DFT results

## YIn2Al2N5 (Cm), +1% uniaxial strain along [010]
PBE results
longest distance from Al to its first shell of neighbours: 1.995 Å
mean transverse strain: -0.289 %